First-principles data

formula & symmetry & system & functional & remark & result \\
\hline
InLuS$_{2}$ & P6$_{3}$/mmc & - & MACE-MPA-0 (machine-learned potential) & - & lowest ω$_{opt}$(Γ) (< 0 if imaginary) 31.74 cm⁻¹ \\
Zn$_{4}$Ag$_{2}$Au$_{4}$SrBa & C2/m & at 1.5 GPa & PET-OMAD-S (machine-learned potential) & - & lowest ω$_{opt}$(Γ) (< 0 if imaginary) 43.76 cm⁻¹ \\
SnAuBa & P6$_{3}$/mmc & +0.75% biaxial strain in the (11-20) plane & HSE06 hybrid DFT & - & lowest ω$_{opt}$(Γ) (< 0 if imaginary) 29.32 cm⁻¹ \\
InGa4Sb3As2 & R3m & - & PET-OMAD-S (machine-learned potential) & - & lowest ω$_{opt}$(Γ) (< 0 if imaginary) 28.47 cm⁻¹ \\
NiSnGe & F-43m & - & PET-OMat-S (machine-learned potential) & - & lowest ω$_{opt}$(Γ) (< 0 if imaginary) 142.7 cm⁻¹ \\
SnCdAg$_{2}$S$_{3}$Se & Cm & - & HISS & - & lowest ω$_{opt}$(Γ) (< 0 if imaginary) 42.24 cm⁻¹ \\
HgMg$_{4}$S$_{2}$Se$_{3}$ & R3m & +1.2% shear strain between [11-20] and [0001] & GGA-PBEsol & - & lowest ω$_{opt}$(Γ) (< 0 if imaginary) 21.65 cm⁻¹ \\
Pt2CuZn & P4/mmm & - & HISS & - & lowest ω$_{opt}$(Γ) (< 0 if imaginary) 112.4 cm⁻¹ \\
AsSeCl & P3m1 & +1.5% biaxial strain in the (0001) plane & r²SCAN+D3(BJ) & - & lowest ω$_{opt}$(Γ) (< 0 if imaginary) 82.07 cm⁻¹ \\
CaZnGa2Al & I-4m2 & - & GGA-PBEsol & - & lowest ω$_{opt}$(Γ) (< 0 if imaginary) 84.72 cm⁻¹ \\
SeTe$_{2}$ & P1 & -0.5% biaxial strain in the (001) plane & rVV10 & - & lowest ω$_{opt}$(Γ) (< 0 if imaginary) 46.50 cm⁻¹ \\
Nb$_{3}$Ta$_{2}$HfC$_{6}$ & P4mm & - & GGA-PBEsol & - & lowest ω$_{opt}$(Γ) (< 0 if imaginary) 87.08 cm⁻¹; 300 K lattice-scattering resistivity in the basal plane 22.13 micro-ohm cm; c-axis electron-phonon resistivity at 300 K 19.07 micro-ohm cm; electron-phonon coupling constant λ 0.767; conduction-electron mean free path at 300 K 4.156 nm \\
ZrMgTeO$_{6}$ & P312 & +1% biaxial strain in the (11-20) plane & PET-MAD-S 1.6+D3(BJ) (machine-learned potential) & - & lowest ω$_{opt}$(Γ) (< 0 if imaginary) 61.40 cm⁻¹ \\
GaNaCs$_{2}$H$_{6}$ & Fm$\bar{3}$m & - & r2SCAN meta-GGA & - & lowest ω$_{opt}$(Γ) (< 0 if imaginary) 80.00 cm⁻¹; average high-frequency dielectric constant 3.747; mean long-wavelength refractive index 1.936; n$_{e}$ − n$_{o}$ 0.000 \\
GaSnAgF$_{6}$ & P3 & -1.5% biaxial strain in the (0001) plane & GGA-PBEsol & - & lowest ω$_{opt}$(Γ) (< 0 if imaginary) 72.79 cm⁻¹; average high-frequency dielectric constant 3.247; mean long-wavelength refractive index 1.802; n$_{e}$ − n$_{o}$ -0.098 \\
HgZn4S4Se & Imm2 & - & GGA-PBEsol & - & lowest ω$_{opt}$(Γ) (< 0 if imaginary) 30.93 cm⁻¹ \\
AgAlF6 & R-3 & - & HSE06 hybrid DFT & doubtful: a missing or small moment may come from starting with too little spin, or none & lowest ω$_{opt}$(Γ) (< 0 if imaginary) -2676 cm⁻¹ \\
ZnNiSi & Pmmm & - & HSE06 hybrid DFT & - & lowest ω$_{opt}$(Γ) (< 0 if imaginary) 86.41 cm⁻¹ \\
Ag2Al & I4/mmm & - & vdW-DF3-opt2 & - & lowest ω$_{opt}$(Γ) (< 0 if imaginary) 121.2 cm⁻¹ \\
monoclinic indium niobate & - & +1.5% shear strain between [100] and [010] & PET-MAD-S 1.6 (machine-learned potential) & - & lowest ω$_{opt}$(Γ) (< 0 if imaginary) 115.3 cm⁻¹ \\
rutile-type iridium dioxide & - & +2.25% shear strain between [100] and [001] & r2SCAN meta-GGA & - & lowest ω$_{opt}$(Γ) (< 0 if imaginary) 179.0 cm⁻¹ \\
Ga$_{3}$InN$_{4}$ & R3m & - & PET-OMat-S (machine-learned potential) & - & lowest ω$_{opt}$(Γ) (< 0 if imaginary) 78.52 cm⁻¹ \\
Sr2SbH & P4/nmm & - & PET-MAD-S 1.6 (machine-learned potential) & - & lowest ω$_{opt}$(Γ) (< 0 if imaginary) 56.30 cm⁻¹ \\
YLa$_{2}$O$_{3}$ & P$\bar{3}$m1 & +2.4% biaxial strain in the (0001) plane & MACE-MPA-0 (machine-learned potential) & - & lowest ω$_{opt}$(Γ) (< 0 if imaginary) 94.20 cm⁻¹ \\
AgYGe$_{2}$S$_{4}$ & P2/m & - & r2SCAN meta-GGA & - & lowest ω$_{opt}$(Γ) (< 0 if imaginary) -81.65 cm⁻¹ \\
SnNi & P6/mmm & - & HSE03 & - & lowest ω$_{opt}$(Γ) (< 0 if imaginary) 83.46 cm⁻¹ \\
YCd$_{2}$SbO$_{6}$ & R3 & - & GGA-PBEsol & - & lowest ω$_{opt}$(Γ) (< 0 if imaginary) 86.57 cm⁻¹; average high-frequency dielectric constant 4.667; mean long-wavelength refractive index 2.160; n$_{e}$ − n$_{o}$ -0.057 \\
AgAlS2 & P3m1 & -1% biaxial strain in the (10-10) plane & GGA-PBEsol & - & lowest ω$_{opt}$(Γ) (< 0 if imaginary) 50.82 cm⁻¹ \\
antiperovskite AlY$_{3}$C & - & - & SevenNet-l3i5 (machine-learned potential) & - & lowest ω$_{opt}$(Γ) (< 0 if imaginary) 101.9 cm⁻¹ \\
TaPt2Ni & I4/mmm & - & SevenNet-l3i5 (machine-learned potential) & - & lowest ω$_{opt}$(Γ) (< 0 if imaginary) 86.06 cm⁻¹ \\
Zn$_{2}$HgCdSe$_{4}$ & Cm & +2% uniaxial strain along [100] & GGA-PBEsol & - & lowest ω$_{opt}$(Γ) (< 0 if imaginary) 24.51 cm⁻¹ \\
Ti$_{6}$Ge$_{2}$Si & P$\bar{6}$2m & - & MACE-MPA-0 (machine-learned potential) & - & lowest ω$_{opt}$(Γ) (< 0 if imaginary) 135.7 cm⁻¹ \\